DFT results

Q: What does HSE12 give for the Cs_K defect in K2RuF2Cl4 [C2/m, monoclinic] (1 out of 8) (remark: doubtful)?
A: The calculated widest gap near the Fermi level is 2.861 eV.